formula, space group, system, theory, result
HfZrV2Si4, "Pmm2, orthorhombic", under an applied pressure of 10 GPa, r2SCAN, longest distance from Si to its first shell of neighbours 2.954 Å; change in volume -5.914 %
TiSiO4, "C2, monoclinic", uniaxially strained by +1.5% along [001], r2SCAN, longest distance from Si to its first shell of neighbours 1.617 Å; mean transverse strain 0.430 %
Pt2Pd3RuSi3, "Pm, monoclinic", uniaxially strained by -1.5% along [100], r2SCAN, longest distance from Si to its first shell of neighbours 2.621 Å; mean transverse strain 0.671 %
FeNiSi2, P21, +3% uniaxial strain along [100], PBE, longest distance from Si to its first shell of neighbours 2.848 Å; mean transverse strain -0.816 %
ordered Sn0.5Si0.5O2, "Cmmm, orthorhombic", +1.5% isotropic strain within the (001) plane, PBEsol, longest distance from Si to its first shell of neighbours 1.861 Å; strain normal to the (001) plane -0.951 %
orthorhombic tridymite (SiO2), "C2221, orthorhombic", -, PBE, longest distance from Si to its first shell of neighbours 1.624 Å
PdNi7Si8, "Pm, monoclinic", +1% isotropic strain within the (010) plane, PBE, longest distance from Si to its first shell of neighbours 2.778 Å; strain normal to the (010) plane -1.712 %
YbScSi2, "Amm2, orthorhombic", +0.75% isotropic strain within the (100) plane, PBE, longest distance from Si to its first shell of neighbours 2.427 Å; strain normal to the (100) plane -0.334 %